Simulation summary

With DFT (r2SCAN), we obtain for ScMn2GeC (Cmcm) a magnitude of the Mn quadrupole coupling constant of 50.4 MHz, a highest NQR transition frequency for Mn of 13.5 MHz, an EFG tensor eigenvalue Vzz for Ge of -9.20 ×10²¹ V/m², an asymmetry parameter η of the Ge EFG tensor of 0.17, a magnitude of the Ge quadrupole coupling constant of 43.6 MHz and a highest NQR transition frequency for Ge of 7.25 MHz.
Calculations on HfTaNb2 (P4/mmm) with DFT (r2SCAN) yield a magnitude of the Ta quadrupole coupling constant of 641 MHz, a highest NQR transition frequency for Ta of 137 MHz, an EFG tensor eigenvalue Vzz for Nb of 0.58 ×10²¹ V/m², an asymmetry parameter η of the Nb EFG tensor of 0.00, a magnitude of the Nb quadrupole coupling constant of 4.49 MHz and a highest NQR transition frequency for Nb of 0.748 MHz.
Calculations on MgZnO2 (P3m1) with DFT (r2SCAN) yield a magnitude of the Zn quadrupole coupling constant of 0.536 MHz and a highest NQR transition frequency for Zn of 0.161 MHz.
Calculations on TaNb2W2Mo4 (C2/m) with DFT (r2SCAN) yield a magnitude of the Nb quadrupole coupling constant of 25.1 MHz, a highest NQR transition frequency for Nb of 4.15 MHz, an EFG tensor eigenvalue Vzz for W of -2.96 ×10²¹ V/m² and an asymmetry parameter η of the W EFG tensor of 0.58.